Q: What does DFT-HSE06 give for the Ni_Si defect in Si (energetically preferred configuration in each charge state) (remark: a charge isn't stable at this strain)?
A: The change in defect formation energy at -2% biaxial strain in the (001) plane, most favorable orientation, charge state +1, Fermi level at the VBM is -224 meV, the change in defect formation energy at +2% biaxial strain in the (001) plane, most favorable orientation, charge state +1, Fermi level at the VBM is 160 meV and the formation enthalpy change of the defect in charge state +1 with uniaxial loading along [110] to -1% strain, preferred orientation, Fermi energy at the valence-band edge is 16 meV.